Calculated properties

| Formula | System | Theory | Vacuum work function [eV] |
|---|---|---|---|
| Sc5SiSe4 | (100) film, around 9 Å thick, {310} surface in the parent cubic setting, substitutional Te on the outermost Se sites | PBEsol | 3.51 |